Within HSE06 hybrid DFT, Na on Hf's site in monoclinic HfO2 (P21/c) (net spin 1 μB at charge 0 and 0 μB at charge -1, in a metastable form at charge 0) (remark: such values missed their lab check) is found to have an effective vibrational quantum ħΩ at charge 0 along the generalized coordinate Q between charge states 0 and -1 of 29 meV, a lattice relaxation energy in charge state -1, starting from the relaxed structure of charge state 0 of 1.46 eV, a Huang-Rhys parameter for charge state -1, from the relaxed geometry of charge state 0 of 40, an effective vibrational quantum ħΩ at charge -1 along the generalized coordinate Q between charge states 0 and -1 of 32 meV and an emission FWHM at 0 K for electron capture in charge state 0 of 0.56 eV.